{"compound": "Ru(acac)2(CO)₂* → Ru(acac)(CO)₂* + acac* on Ru(101̄5) with 4.1 CH₃ nm⁻² preadsorbed", "system": "1.69 nm² cell, acac: acetylacetonate", "method": "r2SCAN+rVV10//rev-vdW-DF2", "remark": "the same calculation in rev-vdW-DF2 missed its lab check on clean surfaces' barriers; any barrier to entering the layer is left out; DFT didn't follow the whole path", "energy of the activated complex relative to the reactant in the gas phase [eV]": -2.69}
{"compound": "amorphous SiO₂ with 4.1 × 10¹⁴ F atoms/cm²", "system": "etch step (*O)2SiF2 + CH3F(g) → (*O)SiF3 + *OCH3 (CH3F breaking the Si-O back bond; once the site has reacted with 1 HF), site: Si, initial bonds: F 1.56 Å, F 1.57 Å, O 1.60 Å, O 1.60 Å, bond broken: 1.60 Å, cell area: 1.45 nm²", "method": "transition-state theory on RPBE//r2SCAN+rVV10", "remark": "r2SCAN+rVV10 missed its lab check on barriers; one patch of a glass that a learned potential made; one site of one small amorphous model; the surface is metastable, as it has a lower form", "log base 10 of the number of barrier crossings per second per open site from the gas at 25 °C and 1 Torr": -48.7, "log base 10 of the number of barrier crossings per second per open site from the gas at 250 °C and 1 Torr": -27.1, "log base 10 of the number of barrier crossings per second per open site from the gas at 600 °C and 1 Torr": -15.3}
{"compound": "AlN", "space_group": "P63mc", "system": "C on Al's site at the threading mixed (a+c) dislocation, Burgers vector 1/3⟨11-23⟩, line along [0001], glide plane (1-100), lowest core structure found, one defect per 10.0 Å of line", "method": "dielectric-dependent r2SCAN hybrid on r2SCAN geometries", "remark": "the same calculation in r2SCAN missed its lab check in Si; may not be converged with the cell's size", "dislocation binding energy of the defect with charge +1, positive if attractive [eV]": 4.69}
{"compound": "O2 adsorbed on Ir(211) precovered with 1.6 (MeCp) per nm²", "system": "1.82 nm² cell", "method": "rev-vdW-DF2", "remark": "this method missed its lab check on clean surfaces; an adsorbed state may be short-lived", "binding energy to the surface (negative if bound) [eV]": -2.66}
{"compound": "α-Al2O3", "space_group": "R-3c", "system": "Cl on O's site next to Si on Al's site, charge +1, spin 1/2, about C1 symmetry, nucleus: Al with 5 O at 1.78 to 2.01 Å and 1 Cl at 2.12 Å, 4.1 Å from the atom with the most spin", "method": "DD-PBE0 on HSE06 geometries", "remark": "this charge is never the stable one", "²⁷Al quadrupolar coupling constant [MHz]": -5.54, "Voronoi atomic spin population ρ [electrons]": 0.010}
{"compound": "HfO₂/SiO₂ bilayer on (110) silicon", "system": "O atom (bonded to 1 Si at 1.63 Å and 2 Hf at 2.10 to 2.40 Å; 2.3 Å from the defect's centre; 0.3 Å into the amorphous HfO2 from the SiO2/HfO2 interface nearest the channel's upper face) at an O vacancy (charge 0; 0.9 Å into the amorphous HfO2 from the SiO2/HfO2 interface nearest the channel's upper face) in a stack", "method": "PBEsol ΔSCF on HSE06 geometries", "remark": "atoms' shifts narrowly missed their lab check; one small model of the interface; includes this model's interface dipole", "E_B(O 1s) − mean E_B(O 1s, interior of defect-free a-SiO₂ on the upper channel face) [eV]": -0.45, "initial-state part of the O 1s CLS referenced to the defect-free amorphous SiO₂ mean line on the channel's upper face [eV]": 0.22, "screening part of the O 1s core-level binding-energy shift vs. the average line in defect-free a-SiO₂ on the channel's upper face [eV]": -0.67}
{"compound": "triclinic Ge₄Se₃S", "space_group": "P1̄", "system": "Ru_Ge, chemically ordered alloy, 2i lattice site, coordination shell of 1 S and 2 Se with mean radius 2.53 Å", "method": "HSE06", "remark": "a charge may not be stable", "ZPL energy for hole capture by the -1 charge state [eV]": 1.11, "Franck–Condon shift for hole capture at charge -1 [eV]": 0.40, "average phonon energy for hole capture in charge state -1 [meV]": 17, "lower-bound estimate of the Huang–Rhys parameter S for hole trapping in charge state -1": 24.3, "classical hole capture barrier from the configuration coordinate diagram (initial charge -1) [eV]": 0.30, "PL band maximum ħω_max for radiative capture of a VBM hole in charge state -1 [eV]": 0.70}
{"compound": "orthorhombic TiSi₂", "space_group": "Fddd", "system": "C54 structure, axes b < a < c, uniaxial compression along [100], other stresses relaxed", "method": "r2SCAN", "remark": "past the first instability in r2SCAN", "relative volume change at 12% compressive strain [%]": -10.0, "relative volume change at 14% compressive strain [%]": -11.2, "relative volume change at 14.8% compressive strain [%]": -11.2, "relative volume change at 15% compressive strain [%]": -11.1}
{"compound": "β-ZrF4(100)", "system": "ligand transfer F* + SiBr4 → Br* + SiFBr3, which hands Br to a top Zr atom (originally bonded to 6 F), 1.54 nm² cell", "method": "HSE06-D3(BJ)//r2SCAN+rVV10", "remark": "not checked against measurements", "pre-reaction adsorption energy, negative for a bound state [eV]": -0.61, "energy of the adsorbed product state with respect to the separated reactants [eV]": -0.69, "energy of reaction from isolated reactants to desorbed products, with the surface in its most stable structure found [eV]": -0.27}
{"compound": "amorphous GaZnO_x (Ga/Zn = 1/5)", "system": "O atom (bonded to 1 Ga and 3 Zn; 3.32 Å from the defect) at interstitial H (charge -1; as a hydroxyl; nearest metals Zn at 2.3 Å, Zn at 2.4 Å, Zn at 2.6 Å, Ga at 2.6 Å and Zn at 2.6 Å)", "method": "r2SCAN", "remark": "not checked against measurements; a learned potential made the glass; metals trap two of the electrons, and in HSE06 such forms are almost never as stable as charge +1; includes a lasting rearrangement of the glass; without the cell's charged background, about 0.2 eV higher per unit of positive charge; with the core hole its sign may differ", "initial-state O 1s core-level shift (CLS) from the mean O binding energy in the defect-free film [eV]": 0.42, "initial-state chemical shift of the O 1s XPS binding energy from the same atom's defect-free value [eV]": -0.30}
{"compound": "C-type Y₂O₃", "system": "(N_O + Al_Y) complex, charge -1, C1 symmetry, local vibrational mode: the only one found about its light atoms", "method": "r2SCAN", "remark": "may lie within the host's longitudinal optical band", "fraction of the mode's kinetic energy localized on the defect's N atom": 0.21, "modal KE fraction (nearby O, higher value of 2)": 0.19, "fraction of the mode's kinetic energy on a nearby O atom (smaller contribution of 2 such atoms)": 0.13, "fraction of the mode's kinetic energy localized on the defect's Al atom": 0.09, "vibration angle of the defect's N atom from a ⟨111⟩ direction [deg]": 5}
{"compound": "4H-SiC", "space_group": "P6₃mc", "system": "Al_C, 4H polytype, Al on the hexagonal C site and relaxed off it, resembling an interstitial next to a vacancy, q = +3, 2 unpaired electrons, carrier scattering excluded, averaged over directions", "method": "r2SCAN + T-matrix and Boltzmann transport", "remark": "this method missed its lab check on dopants that give free carriers; the defect's scattering is probably a little low; leaves out scattering by the defect's spin or reorientation", "n_defect for a 10% reduction in κ_L at 300 K [per cm³]": 1.8e+18, "n_defect for a 50% reduction in κ_L at 300 K [per cm³]": 3.8e+19}
{"compound": "oxidation of the Ge–Si bond in the SiGe cluster model Ge(SiH₃)(OH)F-SiH₃ by H₂O₂ in aqueous solution", "system": "microsolvated by 3 additional H2O, c(etchant) = 1 mol/L, oxidation in multiple steps", "method": "ωB97M-V/SMD//B3LYP-D4", "remark": "this method missed its lab check", "electronic energy ΔE of the prereaction complex referenced to the free reactants [kJ/mol]": -37.0, "electronic energy of the first intermediate relative to the separated reactants (with the bond whole) [kJ/mol]": 10.6, "electronic energy of the second transition state (Ge–Si bond breaking with 2 hydrogen transfers) with respect to the isolated reactants [kJ/mol]": 18.2, "electronic energy of the second intermediate relative to the separated reactants (with the bond broken and nothing in its place) [kJ/mol]": -37.3, "electronic energy of the third transition state relative to the separated reactants (Ge-O forms, O-O breaks and 3 H transfers) [kJ/mol]": 18.7, "electronic energy of the post-reaction complex with respect to the separated reactants [kJ/mol]": -494.3}
{"compound": "CuCl2(001)", "system": "reaction Cu* + 2 Cl* + H2O(g) → Cu vacancy + CuCl(OH)(g) + HCl(g) at a top Cu atom (originally bonded to 4 Cl), 1.67 nm² cell", "method": "RPBE//r2SCAN+rVV10", "remark": "r2SCAN+rVV10 missed its lab check on which materials etch; a lower magnetic state may exist; its electronic state is in doubt", "ΔE_rxn per atom removed (overall reaction) [eV]": 1.98}
{"compound": "hexagonal VN", "space_group": "P6̄m2", "system": "K diffusion via vacancies, on the V sublattice, in a pair with one V vacancy", "method": "RPBE on r2SCAN geometries", "remark": "not checked against measurements; a structure wasn't relaxed in its final electronic state", "vacancy–solute binding energy, positive for attraction [eV]": 1.18}
{"compound": "beta-Ga₂O₃", "space_group": "C2/m", "system": "(Si_Ga + Fe_Ga) complex, charge +1, spin 5/2, on the Ga site with 4 O at a mean 1.84 Å and the Ga site with 6 O at a mean 2.00 Å, about Cs symmetry, nucleus: Si with 4 O at 1.65 Å, part of the defect, 3.29 Å from the atom with the most spin", "method": "PBEsol on HSE06 geometries", "Voronoi atomic spin population ρ [electrons]": 0.005}
{"compound": "a free-standing (101) film of 6 cation layers cut from tetragonal (P42/nmc) ZrO2", "system": "indexed on a 3.6 × 3.6 × 5.2 Å cell, bare, doped with 2 In for Zr and 1 O vacancy per 45 Å² cell, dopants in the outermost cation layer", "method": "r2SCAN+rVV10", "remark": "not checked against measurements", "doping energy per In atom, bixbyite In₂O₃ source and m-ZrO₂ sink [eV per In]": 0.139, "vacuum-level offset of the doped film minus that of the undoped film (dopant-side face relative to the opposite face) [eV]": -0.09}
{"compound": "tetragonal (P42/nmc) phase of HfO₂ doped with Na on 6.25% of cation sites, with 4.69% of the O sites vacant for charge compensation", "system": "unstressed, disorder represented by a single Hf₃₀Na₂O₆₁ quasirandom cell", "method": "LDA", "remark": "not checked against measurements; the tetragonal cell is distorted, and is tetragonal only on average", "smallest pseudocubic lattice constant [Å]": 5.030, "intermediate axis length of the pseudocubic unit cell [Å]": 5.040, "largest of the three pseudocubic cell lengths [Å]": 5.066}
{"compound": "gaseous SbHBr", "system": "name: bromohydridoantimony", "method": "G0W0@ωB97X-D3(BJ)//ωB97X-D3(BJ)", "remark": "not checked against measurements", "binding energy of occupied level 7 counted down from the HOMO, degenerate levels counted once [eV]": 17.5, "binding energy of occupied level 8 counted down from the HOMO, degenerate levels counted once [eV]": 18.3, "binding energy of occupied level 9 counted down from the HOMO, degenerate levels counted once [eV]": 24.0}
{"compound": "hexagonal WC", "space_group": "P6̄m2", "system": "Ti randomly substituted for W, c = 2.9/100 per lattice site, or 6% relative to W sites only", "method": "PBEsol", "typical Ti–Ti NN distance [Å]": 5.17, "typical nearest-neighbor distance from Ti to W [Å]": 2.80, "typical nearest-neighbor distance from Ti to C [Å]": 2.20, "typical W–W NN distance [Å]": 2.82, "typical nearest-neighbor distance from W to C [Å]": 2.17, "typical C–C NN distance [Å]": 2.81}
{"compound": "Cl₂ on hydroxylated wz-ZnO(0001) with 5.6 nm⁻² bridging OH", "system": "molecular adsorption, coverage 0.92 nm⁻²", "method": "rev-vdW-DF2//r2SCAN+rVV10", "remark": "not checked against measurements; partly dissociated, with a bond stretched by over 18%; the slab has an unscreened polarization field; at best metastable, as a reacted form is lower in r2SCAN+rVV10; a bond of the surface opens", "ΔE_ads (negative means binding) [eV]": -1.06}
{"compound": "an extra Pt atom in amorphous Si3N4", "system": "charge -1, Fermi level at mid-gap, mean over cells' lowest sites", "method": "PBEsol on r2SCAN geometries", "remark": "not checked against measurements; a learned potential made the glass; the guest binds to a flaw of the glass in some cells; charge or spin leaves the guest in some cells; the glass settled further in some cells", "E_sol (ref. bulk Pt) [eV]": 1.99, "E_sol (ref. free Pt atom) [eV]": -4.42}
{"compound": "polar orthorhombic Hf₀.₅Zr₀.₅O₂ with Ti substituting for 12.5% of the cations", "system": "(111) epitaxial film, -2% biaxial strain, alloy modeled by one Hf₁₄Zr₁₄Ti₄O₆₄ SQS, polarization reversal of 32 formula units along the lowest path found without constraints", "method": "HSE06 on r2SCAN+rVV10 geometries", "remark": "not checked against measurements", "polarization switching barrier [meV per formula unit]": 23.2}
{"compound": "amorphous HfSiO4", "system": "reaction Si-O + CH3OH → Si-OCH3 + H-O of one molecule with one Si-O bond, at one 1.62 Å bond picked for a low transition state, with the attacked Si bonded to 4 O, and the leaving O to 1 Si and 2 Hf at angles of 93° and 171° to the bond", "method": "r2SCAN on r2SCAN+rVV10 geometries", "remark": "barely checked against measurements; a learned potential made the glass; other bonds change too; probably about 0.2 eV too low, to judge by coupled cluster on molecules; the search is unsure in glasses with a metal; the highest of 2 saddles; the attacked bond doesn't fully break; a higher saddle may lie on the way", "transition-state energy relative to the gas-phase molecule and pristine glass [eV]": 1.04}
{"compound": "α-AlF₃(011̄2), six-coordinated site", "system": "reaction Al(CH3CN)* + CH3CN(g) → Al(CH3CN)2* at a top Al atom (originally bonded to 6 F), in-plane supercell area: 1.92 nm2", "method": "r2SCAN+rVV10", "remark": "not checked against measurements; a state may be metastable", "reaction energy for uptake of the ligand [eV]": 0.21}
{"compound": "ZrSiO4", "space_group": "I41/amd", "system": "Ta on Si's site", "method": "DD-RSH-CAM", "minimum Ta–O interatomic distance in charge state +1 [Å]": 1.80, "off-center distance of the Ta dopant, charge state +1 [Å]": 0.00, "minimum Ta–O interatomic distance in charge state 0 [Å]": 1.86, "off-center distance of the Ta dopant, charge state 0 [Å]": 0.00, "minimum Ta–O interatomic distance in charge state -3 [Å]": 1.88, "off-center distance of the Ta dopant, charge state -3 [Å]": 0.21}
{"compound": "gas-phase conversion of Nb(CH₃O)₅ to Nb(NH₂NH)(CH₃O)₄ via protonolysis by N₂H₄ with release of CH₃OH", "method": "transition-state theory with Eckart tunneling on ωB97M-V//ωB97X-D3(BJ)", "remark": "this method missed its lab check on rates", "log10 of the high-pressure-limit rate constant (cm³ molecule⁻¹ s⁻¹) at 100 °C": -17.5, "log10 of the high-pressure-limit rate constant (cm³ molecule⁻¹ s⁻¹) at 200 °C": -17.0, "log10 of the high-pressure-limit rate constant (cm³ molecule⁻¹ s⁻¹) at 300 °C": -16.6, "log10 of the high-pressure-limit rate constant (cm³ molecule⁻¹ s⁻¹) at 400 °C": -16.3}
{"compound": "product complex of the gas-phase protolysis NiCp(NO) + CH3OH → Ni(CH3O)(NO) + CpH", "system": "spin multiplicity 1", "method": "r2SCAN-D4//ωB97X-D3(BJ)", "remark": "not checked against measurements; spin-contaminated", "ΔH(298 K) relative to separated reactants [kJ/mol]": 91.7}
{"compound": "gas-phase oxidative addition Pt(acac)2 + CH4 → PtH(acac)2(CH3)", "system": "acac: acetylacetonate", "method": "ωB97X-D3(BJ)", "net charge on the Pt atom in reactant 1 by Hirshfeld partitioning [e]": 0.34, "length of the reacting C–H bond in the second reactant [Å]": 1.10, "Mayer's bond order for the reacting carbon-hydrogen bond in the second-listed reactant": 1.00, "Hirshfeld (stockholder) charge of carbon in the second reactant [e]": -0.17}
{"compound": "SiH₃Cl(ads) → SiH₃(ads) + Cl(ads) on Me-amd-precovered (1.9 nm⁻²) Ni/Si-terminated NiSi(111)", "system": "1.54 nm² cell, Me-amd: N,N'-dimethylacetamidinate", "method": "harmonic transition-state theory on r2SCAN+rVV10//rev-vdW-DF2", "remark": "the same calculation in rev-vdW-DF2 missed its lab check on clean surfaces' barriers; the saddle has no imaginary mode on a rigid slab; the layer rearranges into a higher form than its reference, and a lower one may exist; the search may have missed a lower arrangement of the layer; a lower path, on which other bonds change too, may exist; the barrier may be too low, as DFT didn't follow the whole path; getting through the layer probably has a higher barrier", "log10(s_r) at 300 °C, with s_r the reactive sticking coefficient without blocking by the layer": -3.7}
{"compound": "amorphous InGaZnO_x (In/Ga/Zn molar ratio 1/1/4)", "system": "O atom (bonded to 1 Ga and 2 Zn; 3.08 Å from the defect) at an O vacancy (charge 0; the missing O was bonded to 4 Zn; nearest metals Zn at 1.6 Å, Zn at 1.7 Å, Zn at 1.8 Å, Zn at 1.8 Å and Ga at 3.5 Å)", "method": "LAK on r2SCAN geometries", "remark": "such values missed their lab check; a learned potential made the glass", "¹⁷O NMR quadrupolar coupling parameter C_Q [MHz]": 5.18}
{"compound": "gaseous LaEt2(NH2)", "system": "name: amidodiethyllanthanum", "method": "ωB97M-V without VV10//ωB97X-D3(BJ)", "total dipole moment [D]": 1.52}